DFT results

According to r2SCAN+rVV10, a 6-atom Zn cluster on monolayer 1T-HfS2 (unreacted with the surface) (remark: this method missed its lab check; a larger cell may hold a lower, longer shape) has a heaped or upright minus flat-lying energy difference of 0.40 eV.
At the HSE06+D3(BJ)//r2SCAN+rVV10 level, an adsorbed rhenium cluster of 6 atoms on clean GaAs(110) (not reacted with the substrate) (remark: the same calculation in r2SCAN+rVV10 missed its lab check; may include a change of the surface itself; a larger cell may hold a lower, longer shape; rests on an intact structure that is metastable against reacting with the surface; the flat form isn't level) shows a heaped or upright minus flat-lying energy difference of -2.22 eV.
At the rev-vdW-DF2 level, Mg 6-atom cluster on α-cristobalite SiO2(101) with 4.9 F per square nanometre (not reacted with the substrate) (remark: the same calculation in r2SCAN+rVV10 missed its lab check; the flat form isn't level) shows a heaped or upright minus flat-lying energy difference of -0.45 eV.
At the GGA-PBEsol level, Zn_n (n = 4) on bare rutile-phase TiO2(110) (not reacted with the substrate) (remark: the same calculation in r2SCAN+rVV10 missed its lab check; depends on the slab's thickness; the flat form isn't level) shows a heaped or upright minus flat-lying energy difference of 0.47 eV.
According to RPBE, a 3-atom Mo cluster on TiN(111) terminated by a complete NH layer at the positions of the next N layer (not reacted with the substrate) (remark: the same calculation in r2SCAN+rVV10 missed its lab check; rests on an intact structure that is metastable against reacting with the surface; an idealized termination) has a heaped or upright minus flat-lying energy difference of -0.67 eV.
According to GGA-PBEsol, Co_4 cluster on the clean m-ZrO2(-111) surface (not reacted with the substrate) (remark: the same calculation in r2SCAN+rVV10 missed its lab check) has a heaped or upright minus flat-lying energy difference of -0.26 eV.
According to r2SCAN+rVV10, a 3-atom Fe cluster on bare NiAl(110) (unreacted with the surface) (remark: this method missed its lab check; the heaped form may be barely stable, or a saddle) has a heaped or upright minus flat-lying energy difference of 1.78 eV.
According to GGA-PBEsol, 4-atom Zn cluster on CH3-covered Si(111) with full coverage of one CH3 on each top-layer Si atom (not reacted with the substrate) (remark: the same calculation in r2SCAN+rVV10 missed its lab check) has a heaped or upright minus flat-lying energy difference of -0.62 eV.
At the HSE06+D3(BJ)//r2SCAN+rVV10 level, a 2-atom Bi cluster on bare GaN(10-10) (unreacted with the surface) (remark: the same calculation in r2SCAN+rVV10 missed its lab check) shows a heaped or upright minus flat-lying energy difference of 2.93 eV.
At the rev-vdW-DF2 level, Sb_6 adsorbed on pristine β-Si3N4(0001) (not reacted with the substrate) (remark: the same calculation in r2SCAN+rVV10 missed its lab check; a larger cell may hold a lower, longer shape; the surface is metastable, as it has a lower form; the flat form isn't level) shows a heaped or upright minus flat-lying energy difference of 0.41 eV.